Calculated properties

PBEsol predicts that hcp magnesium has a mass density of 1.792 g/cc, an average nearest-neighbor distance of 3.159 angstrom, an a-axis length of 3.182 angstrom, a c-axis lattice parameter of 5.139 angstrom and a Mg-site bond length averaged over the 12 nearest neighbours of 3.170 angstrom. In the lab, it shows a density of 1.74 g/cm³ (hex) and a = 3.209, c = 5.21 Å (hcp, 298 K).
TPSS predicts that half-Heusler LiZnAs (F-43m) has an atomic volume of 17.3 Å^3/atom.